{"compound": "gas-phase abstraction Ru(dmpd)2 + OH → Ru(CH3C(CH2)CHC(CH2)CH2)(dmpd) + H2O", "system": "dmpd: 2,4-dimethylpentadienyl", "method": "ωB97M-V//ωB97X-D3(BJ)", "Eckart tunneling coefficient of the highest-lying transition state at 100 °C": 1, "Eckart tunneling coefficient of the highest-lying transition state at 200 °C": 1, "Eckart tunneling coefficient of the highest-lying transition state at 300 °C": 1, "Eckart tunneling coefficient of the highest-lying transition state at 400 °C": 1}
{"compound": "gas-phase reaction Hf(CH3)2Cp2 + Si(OH)(CH3)(OSiH3)2 → Hf(OSi(CH3)(OSiH3)2)(CH3)2Cp + CpH", "system": "second reactant: a molecular model of a silanol beside a methyl; surface modeled: a low-k organosilicate", "method": "ωB97M-V//ωB97X-D3(BJ)", "Eckart tunneling coefficient of the highest-lying transition state at 100 °C": 3.3, "Eckart tunneling coefficient of the highest-lying transition state at 200 °C": 2, "Eckart tunneling coefficient of the highest-lying transition state at 300 °C": 1.6, "Eckart tunneling coefficient of the highest-lying transition state at 400 °C": 1.4}
{"compound": "gas-phase reaction of Co(CO)2(NO) with CH3OH giving the oxidative-addition product CoH(CH3O)(CO)2(NO)", "method": "ωB97M-V//ωB97X-D3(BJ)", "remark": "spin-contaminated", "Eckart tunneling coefficient of the highest-lying transition state at 100 °C": 1.6, "Eckart tunneling coefficient of the highest-lying transition state at 200 °C": 1.4, "Eckart tunneling coefficient of the highest-lying transition state at 300 °C": 1.2, "Eckart tunneling coefficient of the highest-lying transition state at 400 °C": 1.2}
{"compound": "the gas-phase reaction Mo(CO)5 + SiH3NHSiH3 → MoH(N(SiH3)2)(CO)5", "system": "second reactant: a molecular model of an imide bridge; surface modeled: silicon nitride", "method": "ωB97M-V//ωB97X-D3(BJ)", "Eckart tunneling coefficient of the highest-lying transition state at 100 °C": 2.1, "Eckart tunneling coefficient of the highest-lying transition state at 200 °C": 1.6, "Eckart tunneling coefficient of the highest-lying transition state at 300 °C": 1.4, "Eckart tunneling coefficient of the highest-lying transition state at 400 °C": 1.2}